Simulation summary

formula & system & theory & remark & result \\
\hline
reaction SiH3N(CH3)2* → N(CH3)2* + SiH3* on Si-terminated IrSi(011) (axes b < a < c) precovered with 5.1 F per nm² & 1.57 nm² cell & harmonic transition-state theory on optB88-vdW//rev-vdW-DF2 & the same calculation in rev-vdW-DF2 missed its lab check on clean surfaces' barriers; it may split as it lands; the surface itself rearranges; only an estimate, as no saddle converged; may be too fast, as any rise to the separated fragments isn't counted & log10(k$_{1}$/s⁻¹), forward step, T = 200 °C 1.9; log10(k$_{1}$/s⁻¹), forward step, T = 300 °C 3.6; log10(k$_{1}$/s⁻¹), forward step, T = 400 °C 4.9 \\
reaction Ru(tmm)(CO)3* → Ru(CO)3* + tmm* on Al-terminated RuAl(100) precovered with 6.2 CH3 per nm² & 1.61 nm² cell, tmm: trimethylenemethane & harmonic transition-state theory on RPBE//rev-vdW-DF2 & a lower path may have been missed; DFT didn't follow the whole path; the saddle is mainly another motion than the bond's breaking; may be too fast, as any rise to the separated fragments isn't counted; the reactant is unbound in this method, so this means little & log10(k$_{1}$/s⁻¹), forward step, T = 200 °C -22.9; log10(k$_{1}$/s⁻¹), forward step, T = 300 °C -17.0; log10(k$_{1}$/s⁻¹), forward step, T = 400 °C -12.8 \\
the reaction WO2Cl2* → WOCl2* + O* on Si-terminated tetragonal WSi2(112) precovered with 4.8 CH3 per nm² & 1.24 nm² cell & harmonic transition-state theory on RPBE//rev-vdW-DF2 & the surface itself rearranges; the layer rearranges into a higher form than its reference, and a lower one may exist; the saddle has no imaginary mode on a rigid slab; may be too fast, as any rise to the separated fragments isn't counted; the reactant is unbound in this method, so this means little & log10(k$_{1}$/s⁻¹), forward step, T = 200 °C 11.7; log10(k$_{1}$/s⁻¹), forward step, T = 300 °C 11.8; log10(k$_{1}$/s⁻¹), forward step, T = 400 °C 11.9 \\
MoO$_{2}$Cl$_{2}$* dissociation to MoOCl$_{2}$* + O* on Si/Mo(321) with 5.4 Si atoms/nm² & 1.11 nm² cell & harmonic transition-state theory on RPBE//rev-vdW-DF2 & it may split as it lands; may be too fast, as any rise to the separated fragments isn't counted & log10(k$_{1}$/s⁻¹), forward step, T = 200 °C 7.7; log10(k$_{1}$/s⁻¹), forward step, T = 300 °C 8.5; log10(k$_{1}$/s⁻¹), forward step, T = 400 °C 9.1 \\
HCl* → Cl* + H* step on Si-terminated PtSi(011) (axis convention b < a < c) carrying a preadsorbed fluorine density of 10.1 per nm² & 1.58 nm² cell & harmonic transition-state theory on RPBE//rev-vdW-DF2 & the surface itself rearranges; the layer rearranges into a lower form than its reference; an adsorbed state may be short-lived; the layer has a lower arrangement that the search missed; the barrier may be far too high, as the path may not begin at the reactant's lowest pose; counts from the reactant's rearranged layer; the top may be too high, as its layer is in a higher form than the reactant's; may include a further rebuilding of the surface; the saddle is mainly another motion than the bond's breaking & log10(k$_{1}$/s⁻¹), forward step, T = 200 °C 0.6; log10(k$_{1}$/s⁻¹), forward step, T = 300 °C 2.4; log10(k$_{1}$/s⁻¹), forward step, T = 400 °C 3.6 \\
*Ir(CH$_{2}$CHCH$_{2}$)$_{2}$ + *O → *Ir(CH$_{2}$CHCH$_{2}$) + *CH$_{2}$CH(CH$_{2}$)O on Ir(100) & - & harmonic transition-state theory on RPBE//rev-vdW-DF2 & only an estimate, as no saddle converged & log10 of the forward rate constant in s⁻¹ at 200 °C, per site at unit coverages -14.9; log10 of the forward rate constant in s⁻¹ at 300 °C, per site at unit coverages -9.8; log10 of the forward rate constant in s⁻¹ at 400 °C, per site at unit coverages -6.2; log₁₀(k_−1/s⁻¹), reverse step, per site with θ = 1 for each reacting adsorbate, T = 300 °C -7.7 \\
the reaction CH2CH(CH2)NC(CH3)NC(CH2)CH2* → CH3CNCH(CH2)CH2* + CH2C(CH2)N* on Al-terminated NiAl(100) & - & harmonic transition-state theory on RPBE//rev-vdW-DF2 & - & log10(k$_{1}$/s⁻¹), forward step, T = 200 °C 1.1; log10(k$_{1}$/s⁻¹), forward step, T = 300 °C 3.1; log10(k$_{1}$/s⁻¹), forward step, T = 400 °C 4.5; log₁₀(k_−1/s⁻¹), reverse step, per site with θ = 1 for each reacting adsorbate, T = 300 °C -5.0 \\
Pt–ligand bond scission in Pt(CH$_{3}$C(O)CHC(CH$_{2}$)O)(acac)* yielding Pt(acac)* + CH$_{3}$C(O)CHC(CH$_{2}$)O* on Pt(111) & acac: acetylacetonate & harmonic transition-state theory on r²SCAN+rVV10//rev-vdW-DF2 & the same calculation in rev-vdW-DF2 missed its lab check on barriers; DFT didn't follow the whole path; the saddle is mainly another motion than the bond's breaking & log10(k$_{1}$/s⁻¹), forward step, T = 200 °C 3.4; log10(k$_{1}$/s⁻¹), forward step, T = 300 °C 5.5; log10(k$_{1}$/s⁻¹), forward step, T = 400 °C 7.0; log₁₀(k_−1/s⁻¹), reverse step, per site with θ = 1 for each reacting adsorbate, T = 300 °C 8.0 \\
reaction Ti(N(CH3)2)2Cl2* → Ti(N(CH3)2)Cl2* + N(CH3)2* on Si-terminated C54-TiSi2(111) precovered with 3.7 N(CH3)2 per nm² & 1.36 nm² cell & harmonic transition-state theory on optB88-vdW//rev-vdW-DF2 & the same calculation in rev-vdW-DF2 missed its lab check on clean surfaces' barriers; the barrier may be too high, as the path starts above the reactants' lowest state; the layer rearranges into a higher form than its reference, and a lower one may exist; may be too fast, as any rise to the separated fragments isn't counted & log10(k$_{1}$/s⁻¹), forward step, T = 200 °C -16.8; log10(k$_{1}$/s⁻¹), forward step, T = 300 °C -12.3; log10(k$_{1}$/s⁻¹), forward step, T = 400 °C -9.1; base-10 logarithm of the reaction probability per incident gas molecule at 300 °C, if not blocked by the layer -24.2 \\
SiCl$_{2}$* → SiCl* + Cl* on O-precovered Co/Si-terminated CoSi(100) (10.2 O/nm²) & 1.17 nm² cell & harmonic transition-state theory on RPBE//rev-vdW-DF2 & the surface itself rearranges; the layer rearranges into a lower form than its reference; the saddle has no imaginary mode on a rigid slab; counts from the reactant's rearranged layer; may include a further rebuilding of the surface & log10(k$_{1}$/s⁻¹), forward step, T = 200 °C 12.6; log10(k$_{1}$/s⁻¹), forward step, T = 300 °C 12.5; log10(k$_{1}$/s⁻¹), forward step, T = 400 °C 12.5 \\
cyclo[CH$_{2}$CH$_{2}$CH$_{2}$CH$_{2}$CH]* + * → cyclo[CH$_{2}$CH$_{2}$CH$_{2}$CHCH]* + H* over Rh(100) & - & harmonic transition-state theory on RPBE//rev-vdW-DF2 & - & log10(k$_{1}$/s⁻¹), forward step, T = 200 °C 10.3; log10(k$_{1}$/s⁻¹), forward step, T = 300 °C 10.7; log10(k$_{1}$/s⁻¹), forward step, T = 400 °C 11.0; log₁₀(k_−1/s⁻¹), reverse step, per site with θ = 1 for each reacting adsorbate, T = 300 °C 7.4 \\
dissociation of adsorbed SiHCH$_{3}$ to adsorbed CH$_{3}$ and SiH on Si-terminated HfSi(210) (lattice constants b < c < a) & - & harmonic transition-state theory on optB88-vdW//rev-vdW-DF2 & the same calculation in rev-vdW-DF2 missed its lab check on barriers & log10(k$_{1}$/s⁻¹), forward step, T = 200 °C 2.3; log10(k$_{1}$/s⁻¹), forward step, T = 300 °C 4.2; log10(k$_{1}$/s⁻¹), forward step, T = 400 °C 5.5; log₁₀(k_−1/s⁻¹), reverse step, per site with θ = 1 for each reacting adsorbate, T = 300 °C 11.8 \\
reaction Hf(MeCp)* → Hf* + (MeCp)* on Hf/N-terminated HfN(100) & - & harmonic transition-state theory on RPBE//rev-vdW-DF2 & DFT didn't follow the whole path & log10(k$_{1}$/s⁻¹), forward step, T = 200 °C -8.4; log10(k$_{1}$/s⁻¹), forward step, T = 300 °C -4.8; log10(k$_{1}$/s⁻¹), forward step, T = 400 °C -2.2; log₁₀(k_−1/s⁻¹), reverse step, per site with θ = 1 for each reacting adsorbate, T = 300 °C 10.4 \\
AlF$_{2}$* → AlF* + F* on the Al-terminated Ni$_{2}$Al$_{3}$(10-11) surface & - & harmonic transition-state theory on rev-vdW-DF2 & this method missed its lab check on barriers & log10(k$_{1}$/s⁻¹), forward step, T = 200 °C 8.1; log10(k$_{1}$/s⁻¹), forward step, T = 300 °C 8.9; log10(k$_{1}$/s⁻¹), forward step, T = 400 °C 9.5; log₁₀(k_−1/s⁻¹), reverse step, per site with θ = 1 for each reacting adsorbate, T = 300 °C 6.6 \\
OH(ads) → H(ads) + O(ads) on Al/Rh-terminated RhAl(110) with a preadsorbed O coverage of 8.9 nm⁻² & 1.01 nm² cell & harmonic transition-state theory on optB88-vdW//rev-vdW-DF2 & the same calculation in rev-vdW-DF2 missed its lab check on clean surfaces' barriers; the surface itself rearranges; the barrier may be too high, as the path starts above the reactants' lowest state; the layer rearranges into a higher form than its reference, and a lower one may exist; may include a further rebuilding of the surface & log10(k$_{1}$/s⁻¹), forward step, T = 200 °C -0.3; log10(k$_{1}$/s⁻¹), forward step, T = 300 °C 1.9; log10(k$_{1}$/s⁻¹), forward step, T = 400 °C 3.4 \\
Co(tmeda)Cl$_{2}$* + SiH$_{3}$* → Co(tmeda)Cl* + SiH$_{3}$Cl* on the Co/Si-terminated CoSi$_{2}$(110) surface & tmeda: tetramethylethylenediamine & harmonic transition-state theory on rev-vdW-DF2 & this method missed its lab check on barriers; only an estimate, as no saddle converged; further bonds break past the saddle & log10 of the forward rate constant in s⁻¹ at 200 °C, per site at unit coverages 6.1; log10 of the forward rate constant in s⁻¹ at 300 °C, per site at unit coverages 7.4; log10 of the forward rate constant in s⁻¹ at 400 °C, per site at unit coverages 8.3; log₁₀(k_−1/s⁻¹), reverse step, per site with θ = 1 for each reacting adsorbate, T = 300 °C 8.7 \\
reaction SiH3N(CH3)2* → N(CH3)2* + SiH3* on Si-terminated NiSi2(111) precovered with 3.5 N(CH3)2 per nm² & 1.15 nm² cell & harmonic transition-state theory on RPBE//rev-vdW-DF2 & the layer rearranges into a higher form than its reference, and a lower one may exist; may be too fast, as any rise to the separated fragments isn't counted; the reactant is unbound in this method, so this means little & log10(k$_{1}$/s⁻¹), forward step, T = 200 °C -18.6; log10(k$_{1}$/s⁻¹), forward step, T = 300 °C -13.7; log10(k$_{1}$/s⁻¹), forward step, T = 400 °C -10.3 \\
CHCHC* → CHC* + CH* on the (110) face of CsCl-type RuSi, Ru/Si-terminated, with an Si precoverage of 14.4 per nm² & 0.97 nm² cell & harmonic transition-state theory on optB88-vdW//rev-vdW-DF2 & the same calculation in rev-vdW-DF2 missed its lab check on clean surfaces' barriers; the barrier may be far too high, as the path may not begin at the reactant's lowest pose; the surface itself rearranges & log10(k$_{1}$/s⁻¹), forward step, T = 200 °C -7.7; log10(k$_{1}$/s⁻¹), forward step, T = 300 °C -4.1; log10(k$_{1}$/s⁻¹), forward step, T = 400 °C -1.5 \\
reaction Al(CH$_{3}$)$_{2}$* + CuCl* → Al(CH$_{3}$)$_{2}$Cl* + Cu* on Al/Cu-terminated θ-CuAl$_{2}$(101) & - & harmonic transition-state theory on optB88-vdW//rev-vdW-DF2 & the same calculation in rev-vdW-DF2 missed its lab check on barriers; the saddle is only one stage's, and another may be higher; DFT didn't follow the whole path & log10 of the forward rate constant in s⁻¹ at 200 °C, per site at unit coverages 12.2; log10 of the forward rate constant in s⁻¹ at 300 °C, per site at unit coverages 12.0; log10 of the forward rate constant in s⁻¹ at 400 °C, per site at unit coverages 11.9; log₁₀(k_−1/s⁻¹), reverse step, per site with θ = 1 for each reacting adsorbate, T = 300 °C 10.4 \\
CHC(ads) → CH(ads) + C(ads) on mixed-terminated (Si/Ti) Ti$_{5}$Si$_{3}$(0001) & - & harmonic transition-state theory on r²SCAN+rVV10//rev-vdW-DF2 & the same calculation in rev-vdW-DF2 missed its lab check on barriers; run without spin, with rev-vdW-DF2's change with spin added; the program warned about an electronic state & log10(k$_{1}$/s⁻¹), forward step, T = 200 °C -7.8; log10(k$_{1}$/s⁻¹), forward step, T = 300 °C -4.1; log10(k$_{1}$/s⁻¹), forward step, T = 400 °C -1.4 \\
SiClI$_{2}$* → SiI$_{2}$* + Cl* on the Si-terminated Mo$_{5}$Si$_{3}$(110) surface & - & harmonic transition-state theory on r²SCAN+rVV10//rev-vdW-DF2 & the same calculation in rev-vdW-DF2 missed its lab check on barriers & log10(k$_{1}$/s⁻¹), forward step, T = 200 °C 7.9; log10(k$_{1}$/s⁻¹), forward step, T = 300 °C 8.7; log10(k$_{1}$/s⁻¹), forward step, T = 400 °C 9.3; log₁₀(k_−1/s⁻¹), reverse step, per site with θ = 1 for each reacting adsorbate, T = 300 °C 1.0 \\
reaction Ru(cymene)(chd)* → Ru(cymene)* + chd* on Ru(10-15) precovered with 0.6 cymene per nm² & 1.69 nm² cell, chd: 1,3-cyclohexadiene, cymene: p-cymene & harmonic transition-state theory on RPBE//rev-vdW-DF2 & an adsorbate's ring lies on the surface, and has nearly left its metal; it may split as it lands; the barrier may be far too high, as the path may not begin at the reactant's lowest pose; the layer rearranges into a higher form than its reference, and a lower one may exist; close to its periodic image, so may depend on the cell's size; the search may have missed a lower arrangement of the layer; may be too fast, as any rise to the separated fragments isn't counted & log10(k$_{1}$/s⁻¹), forward step, T = 200 °C 1.9; log10(k$_{1}$/s⁻¹), forward step, T = 300 °C 3.9; log10(k$_{1}$/s⁻¹), forward step, T = 400 °C 5.4 \\
reaction ZrCp2* → Zr(Cp)* + (Cp)* on Al-terminated D023-ZrAl3(110) & - & harmonic transition-state theory on optB88-vdW//rev-vdW-DF2 & the same calculation in rev-vdW-DF2 missed its lab check on barriers; the saddle is mainly another motion than the bond's breaking & log10(k$_{1}$/s⁻¹), forward step, T = 200 °C 10.3; log10(k$_{1}$/s⁻¹), forward step, T = 300 °C 10.8; log10(k$_{1}$/s⁻¹), forward step, T = 400 °C 11.1; log₁₀(k_−1/s⁻¹), reverse step, per site with θ = 1 for each reacting adsorbate, T = 300 °C 6.1 \\
HCl* → Cl* + H* on Al-terminated Al$_{3}$Ti(110) with 11.4 Cl/nm² preadsorbed & 1.4 nm² cell & harmonic transition-state theory on optB88-vdW//rev-vdW-DF2 & the same calculation in rev-vdW-DF2 missed its lab check on clean surfaces' barriers; the surface itself rearranges; the layer rearranges into a lower form than its reference; an adsorbed state may be short-lived; the layer has a lower arrangement that the search missed; counts from the reactant's rearranged layer; the top may be too high, as its layer is in a higher form than the reactant's; may include a further rebuilding of the surface & log10(k$_{1}$/s⁻¹), forward step, T = 200 °C 6.0; log10(k$_{1}$/s⁻¹), forward step, T = 300 °C 6.9; log10(k$_{1}$/s⁻¹), forward step, T = 400 °C 7.5; log₁₀(k_−1/s⁻¹), reverse step, per site with θ = 1 for each reacting adsorbate, T = 300 °C 2.2 \\
reaction AlI3* → AlI2* + I* on Al-terminated γ-TiAl(110) precovered with 8.8 CH3 per nm² & 1.37 nm² cell & harmonic transition-state theory on rev-vdW-DF2 & this method missed its lab check on clean surfaces' barriers; the surface itself rearranges; an adsorbed state may be short-lived; it may split as it lands; the layer has a lower arrangement that the search missed; the barrier may be too high, as the path starts above the reactants' lowest state; the saddle has no imaginary mode on a rigid slab; the search may have missed a lower arrangement of the layer; may include a further rebuilding of the surface; the layer is metastable; may be too fast, as any rise to the separated fragments isn't counted & log10(k$_{1}$/s⁻¹), forward step, T = 200 °C 5.7; log10(k$_{1}$/s⁻¹), forward step, T = 300 °C 6.7; log10(k$_{1}$/s⁻¹), forward step, T = 400 °C 7.5 \\
decomposition of SiBr$_{2}$I* into SiBr$_{2}$* and I* over the Mo/Si-terminated (110) facet of MoSi$_{2}$ in its tetragonal phase & - & harmonic transition-state theory on RPBE//rev-vdW-DF2 & further bonds break past the saddle & log10(k$_{1}$/s⁻¹), forward step, T = 200 °C 10.8; log10(k$_{1}$/s⁻¹), forward step, T = 300 °C 11.1; log10(k$_{1}$/s⁻¹), forward step, T = 400 °C 11.3; log₁₀(k_−1/s⁻¹), reverse step, per site with θ = 1 for each reacting adsorbate, T = 300 °C 9.2 \\